α-cristobalite SiO2(101) with 4.9 single silanols per nm², etch step (*CH2)SiF3 + HF(g) + H2O(g) → *CH3 + H2O(g) + SiF4(g) (HF breaking the last Si-C back bond, with H2O as the proton's relay), 1.63 nm² cell; transition-state theory on HSE06-D3(BJ)//r2SCAN+rVV10 with a CCSD(T) cluster correction (remark: r2SCAN+rVV10 missed its lab check on barriers); log10 of the forward rate constant (s⁻¹) at 25 °C, starting from the adsorbed reactant: -20.7; log10 of the forward rate constant (s⁻¹) at 250 °C, starting from the adsorbed reactant: -6.4; log10 of the forward rate constant (s⁻¹) at 600 °C, starting from the adsorbed reactant: 1.2
hydroxylated α-Al2O3(0001), with 15.3 bridging OH per nm², reaction O-H* + Zr(MeCp)2Me(OMe) → O-Zr(MeCp)2(OMe)* + CH4 (first ligand exchange), 1.37 nm² cell; transition-state theory on r2SCAN+rVV10 (remark: this method missed its lab check on barriers; a higher saddle may lie on the way; a lower path may exist; crowded by its periodic images); log_10 k(100 °C) for barrier crossing by the adsorbed reactant (k in s⁻¹): -7.8; log_10 k(200 °C) for barrier crossing by the adsorbed reactant (k in s⁻¹): -3.5; log_10 k(300 °C) for barrier crossing by the adsorbed reactant (k in s⁻¹): -0.6; log_10 k(400 °C) for barrier crossing by the adsorbed reactant (k in s⁻¹): 1.4
clean Si(111)-(2×2) adatom reconstruction, reaction GeH3Cl(g) → GeH3* + Cl* (dissociative adsorption; GeH3 goes to the Si rest atom and Cl to the Si adatom) at an adatom and the nearest rest atom (bare Si and bare Si), lateral cell area of 1.54 nm²; transition-state theory on HSE06-D3(BJ)//r2SCAN+rVV10 (remark: r2SCAN+rVV10 missed its lab check on barriers); base-10 logarithm of the rate constant (s⁻¹) at 800 °C, with the adsorbed state as the initial state: 10.2; base-10 logarithm of the rate constant (s⁻¹) at 1000 °C, with the adsorbed state as the initial state: 10.6
β-Si3N4(0001) with a NH2 coverage of 6.0 nm⁻² and a NH coverage of 6.0 nm⁻², etch step (*N)2SiF2 + HF(g) + H2O(g) → (*N)SiF3 + *NH + H2O(g) (HF breaking the Si-N back bond, with H2O as the proton's relay; once the site has reacted with 1 HF; the site also has a dative bond to *NH2), A = 1.50 nm² per surface cell; transition-state theory on rev-vdW-DF2//r2SCAN+rVV10 (remark: r2SCAN+rVV10 missed its lab check on barriers; a higher saddle may lie on the way; a lower path may exist); base-10 logarithm of the forward rate constant in s⁻¹ at 25 °C, with the adsorbed state as the initial state: -10.0; base-10 logarithm of the forward rate constant in s⁻¹ at 250 °C, with the adsorbed state as the initial state: -0.2; base-10 logarithm of the forward rate constant in s⁻¹ at 600 °C, with the adsorbed state as the initial state: 5.1
InN(0001)-2x2 (N adatoms, otherwise H-covered), reaction SiH3* + H* → SiH4(g) (recombinative desorption) at an adatom and the nearest rest atom (N-SiH3 and In-H), lateral cell area of 1.30 nm²; transition-state theory on HSE06-D3(BJ)//r2SCAN+rVV10 (remark: r2SCAN+rVV10 missed its lab check on barriers; the products lie above the transition state; the reference surface relaxed to a lower form); decadic logarithm of the kinetic constant for passing over the barrier, k in s⁻¹, at 400 °C: -9.2; decadic logarithm of the kinetic constant for passing over the barrier, k in s⁻¹, at 550 °C: -5.1; decadic logarithm of the kinetic constant for passing over the barrier, k in s⁻¹, at 700 °C: -2.3
otherwise clean Ge(001)-(2×1) surface, reaction SbH2* → SbH* + H* (decomposition of an adsorbed fragment; the group's H moves to a surface Ge atom that is bonded to its site, and its Sb atom bonds to a surface Ge atom that is bonded to its site) at neighbouring atoms of two dimers in one row (Ge-SbH2 and Ge-H), lateral cell area of 2.56 nm²; transition-state theory on r2SCAN+rVV10 (remark: this method missed its lab check on barriers; a state with two lone dangling bonds may have a lower, spin-polarized form); decadic logarithm of the kinetic constant for passing over the barrier, k in s⁻¹, at 300 °C: 10.8; decadic logarithm of the kinetic constant for passing over the barrier, k in s⁻¹, at 400 °C: 11.0; decadic logarithm of the kinetic constant for passing over the barrier, k in s⁻¹, at 500 °C: 11.1
otherwise clean GaAs(001) surface in its c(4×4)α reconstruction, reaction AsH2C(CH3)3(g) + Cl* → AsHC(CH3)3* + HCl(g) (exchange with a surface group; the molecule's H atom bonds to the surface group's Cl atom, and the rest of the molecule stays on the surface) at a surface Ga atom, adjacent As capped with H, central dimer of the block, 1.28 nm² supercell; transition-state theory on HSE06-D3(BJ)//r2SCAN+rVV10 (remark: not checked against measurements; the barrier may be largely the molecule's release from another site); base-10 logarithm of the rate constant (s⁻¹) at 400 °C, with the adsorbed state as the initial state: 0.5; base-10 logarithm of the rate constant (s⁻¹) at 550 °C, with the adsorbed state as the initial state: 2.8; base-10 logarithm of the rate constant (s⁻¹) at 700 °C, with the adsorbed state as the initial state: 4.4